DFT results

Compound & Symmetry & Case & Theory & Calculated energy gap [eV] \\
\hline
tetragonal CoPt2Ni & P4/mmm & - & HISS & 0.00 \\
La2TeSeS & P2/m & - & HSE06+D3(BJ) & 1.66 \\
tetragonal In4NPAs2 & P-42m & - & HSE12s & 0.00 \\
tetragonal CdZnSi2As4 & I-4 & (100) in-plane biaxial strain of +1% & HSE06 & 1.60 \\